Calculated properties

N12 run on AlCr5 in Cmmm, (010) surface plane, slab thickness = 12.1 Å (remark: doubtful) finished: density of states within about 0.2 eV of the Fermi energy = 0.925 states/eV per atom, DOS spin polarization near EF = -4.31 %, largest single-site spin moment (m_max) = 1.886 μB
PBEsol run on monoclinic Pt3Si, (010) surface plane, slab thickness = 3.9 Å finished: WF = 5.24 eV
PET-MAD-S 1.6+D3(BJ) (machine-learned potential) run on TaNb2VS10 in Pm finished: highest zone-center phonon frequency of the computed cell = 605.0 1/cm
r²SCAN run on Al6P5As in C222, Cd substituting for Al (next to 1 As and 3 P), 1 in 24 finished: lattice constant a = 5.534 Å, b-axis lattice constant = 16.57 Å, c-axis lattice parameter = 5.522 Å, mean dopant–neighbour distance over the 4 closest atoms = 2.543 Å, atomic volume change ΔΩ/Ω0 = 0.838 %
r²SCAN run on PbS in P21/m, (010) surface, 6.0 Å film finished: electron affinity = 4.13 eV; vs expt.: PbS (Fm-3m): electron affinity = 4.6 eV (300 K)
PBEsol run on B4Ir4RhY2 in Fmmm, B-site C (C_B), 25% C substitution (remark: doubtful: the average over energy may be far from the value at the Fermi level itself, and can even change the other way) finished: density of states within about 0.4 eV of the Fermi energy = 0.336 states/eV per atom
r²SCAN run on MgNi5 in Cmmm, (100) surface plane, slab thickness = 10.7 Å finished: surface energy per unit area = 2.10 J/m²
r²SCAN run on MnPt2Ta in P4/mmm finished: lattice constant a = 3.895 Å, c-axis lattice parameter = 3.970 Å
PET-OMat-S (machine-learned potential) run on ordered In0.25Ga0.75As0.375P0.125Sb0.5 in Fmm2 finished: K0 = 49 GPa
r²SCAN run on YCu4 in I4/mmm, (001) surface, 4.4 Å film finished: density of states within about 0.2 eV of the Fermi energy = 0.577 states/eV per atom
optB86b-vdW run on BiCuS3Sr in P21/m, (010) surface plane, slab thickness = 7.9 Å finished: computed Eg (direct) = 1.255 eV
r²SCAN run on ordered AlP0.4As0.6 in C2 finished: hole effective mass (harmonic mean over directions) = 0.309 m_e
r2SCAN+rVV10 run on ordered Ta0.25Nb0.75Co2 in P3m1, neutral Co-on-Nb antisite defect (Co_Nb) (next to 12 Co, 3 Nb and 1 Ta), supercell size: 36 atoms finished: density of states within about 0.4 eV of the Fermi energy = 1.135 states/eV per atom, DOS spin polarization near EF = -22.13 %, net μ_spin per cell = 43.67 μB, largest single-site spin moment (m_max) = 1.781 μB
PBEsol run on ordered Si0.5Ge0.5 in P-6m2, (0001) surface plane, 19.3 Å layer with hydrogen surface passivation finished: electron affinity = 3.81 eV
r²SCAN run on CdMg3S6Zn2 in Cm, Mg-site Al (Al_Mg) (site 1 of 3), 1 out of 9 finished: computed max. energy gap near EF = 2.607 eV, computed energy gap between occupied and unoccupied states = 0.000 eV
vdW-DF-cx run on La6Pd12PtZn4 in Im-3m, long dopant–dopant distance finished: density of states within about 0.4 eV of the Fermi energy = 0.396 states/eV per atom
HSE06 run on CuLuO3 in Pnma, O-site F (F_O) (next to 2 Cu), 1 out of 24 finished: computed max. energy gap near EF = 0.595 eV, computed energy gap between occupied and unoccupied states = 0.275 eV, net μ_spin per cell = 1 μB, largest single-site spin moment (m_max) = 0.465 μB
PBEsol run on CdLaPd in P31m, Pd-site Li (Li_Pd) (next to 3 Cd and 6 La), 1 out of 9 finished: substitutional energy = 1.78 eV
HSE06 run on CoIrMo2 in P4/mmm, Co-site Mn (Mn_Co), 1 out of 8 finished: density of states within about 0.4 eV of the Fermi energy = 0.512 states/eV per atom
GW (G0W0 from r2SCAN) run on Cl6Cs2MgMn in I4/mmm finished: computed max. energy gap near EF = 5.749 eV, computed energy gap between occupied and unoccupied states = 5.749 eV
RS-DDH run on LiNbO6Sr3 in R-3c finished: computed max. energy gap near EF = 5.530 eV, computed energy gap between occupied and unoccupied states = 5.530 eV
HSE06 run on Se4SnY5 in I4/m, (100) surface plane, slab thickness = 18.3 Å finished: WF = 2.77 eV
r²SCAN run on Rh2Ti2Y in I4/mmm, (100) surface plane, slab thickness = 4.2 Å finished: ⟨dNN⟩ = 2.431 Å, extent of the slab's atomic coordinates along the surface normal = 2.149 Å, minimum distance between any two atoms = 2.305 Å
rev-vdW-DF2 run on BiBrCa4Te2 in I4/mmm, (100) surface plane, slab thickness = 15.7 Å finished: electron affinity = 2.93 eV
HSE03 run on HgS4Se2Zn5 in P1, Zn-site Cd (Cd_Zn) (site 1 of 5), 1 out of 10 finished: computed max. energy gap near EF = 1.752 eV, computed energy gap between occupied and unoccupied states = 1.752 eV
HSE06 run on CuS4Se4Zr4 in F-43m, (001) surface plane, slab thickness = 10.4 Å finished: density of states within about 0.2 eV of the Fermi energy = 0.269 states/eV per atom
PBEsol run on MoP2 in Cmc21, Mo-site Au (Au_Mo), 1 out of 12 finished: density of states within about 0.4 eV of the Fermi energy = 0.233 states/eV per atom
r2SCAN+rVV10 run on KCrC4H4O10 in C2/m, neutral O vacancy (V_O) (site 1 of 3), supercell size: 40 atoms finished: computed max. energy gap near EF = 2.364 eV, computed energy gap between occupied and unoccupied states = 2.364 eV
r²SCAN run on Al4NiPt3Sr2 in P-4m2, neutral Al vacancy (V_Al) (site 1 of 3), supercell size: 30 atoms finished: density of states within about 0.4 eV of the Fermi energy = 0.474 states/eV per atom
HSE06+D3 run on ordered W0.5Mo0.5SeTe in C2/m, sheet, 2 monolayers finished: electron affinity = 3.22 eV
r²SCAN run on Mo6NiPt in P4/mmm, neutral Mo-on-Pt antisite defect (Mo_Pt), supercell size: 32 atoms finished: density of states within about 0.4 eV of the Fermi energy = 0.884 states/eV per atom
PET-MAD-S 1.6 (machine-learned potential) run on ordered In0.2Ga0.8P0.8As0.2 in Cm finished: ΔHf = -0.47 eV/atom